Computed values

μ-Fe7Ta6, gap: HSE06, wavelength: 193, period: 100, width: 30, height: 150 / an index that was given by hand (remark: with an index that was given by hand) / wire-grid extinction ratio at 193 nm 11.5 dB / wire-grid transmittance at 193 nm 28 % / film's refractive index n at 193 nm 0.93 / film's extinction coefficient k at 193 nm 2.15
In2ZnGeN4 (I-42m, no. 121), (101)-oriented surface / DFT (r2SCAN) / surface energy 1.94 J/m2
10H-silicon carbide (P3m1, no. 156), (10-10)-oriented surface / DFT (r2SCAN) (remark: may be polar) / surface energy 3.47 J/m2; vs measured: SiC (phase not stated): mean surface energy 2.8 J/m² (ceramic)
RuYCa2O6 (Pc, no. 7) / DFT (r2SCAN) / reflectance at 58.4 nm by TDDFT 5.4 % / reflectance at 30.4 nm by TDDFT 3.92 % / depth of absorption at 58.4 nm by TDDFT 9.9 nm / depth of absorption at 30.4 nm by TDDFT 11.2 nm
MgTaN2 (I41/amd) / DFT (r2SCAN) / bulk modulus 263 GPa
LiNbN2 (Pnma) / hybrid DFT (HSE06) / lattice thermal conductivity in its best direction at 300 K by the Boltzmann equation in HSE06 13.18 W/(m K)
GaAuTeS (Cc, no. 9) / hybrid DFT (HSE06) / calculated band gap 2.08 eV
Bi3YSe6 (R-3, no. 148), (11-20)-oriented surface / r2SCAN+rVV10 / ionization energy 5.48 eV
W2Ba3O9 (R-3c, no. 167) / DFT (r2SCAN) / lattice thermal conductivity in its best direction at 300 K by the Boltzmann equation in r2SCAN 1.70 W/(m K)
Mn3Fe3Ga2 (Pmmm) / r2SCAN+DMFT at 600 K with a fixed double counting / daylight transmittance of a metal's 10 nm film by DMFT 23 % / paramagnet's gap in DMFT's optics 0.0 eV / weight of the conductivity under 0.5 eV by DMFT, as a share of the bands' 49 % / absorption coefficient at 5000 nm by DMFT 26.0 per μm / reflectance at 5000 nm by DMFT 82 % / solar absorptance of a flat surface by DMFT 39 %
Ga4GeSb2Se (I-42m, no. 121) / AMSET without the carriers' screening of phonons (r2SCAN's bands fitted to HSE06's, with spin-orbit coupling) / Seebeck coefficient with 10¹⁹ electrons per cm³ at 600 K by AMSET -220 μV/K / rate at which polar phonons scatter electrons in the pure crystal at 600 K 16.5 per ps / share of polar phonons in the pure crystal's scattering of electrons at 600 K 87 %
In2W3O12 (Pbcn) / DFT (r2SCAN) / net magnetic moment 0.00 μB/atom